Calculated properties

We ran GGA-PBEsol on Al3InS4 (space group Pm) (remark: doubtful: the cell and its end members may not have kept one structure) and found that its energy of mixing ΔE_mix (reference states: InS and AlS, both in space group Pnnm) is 2.969 meV per atom.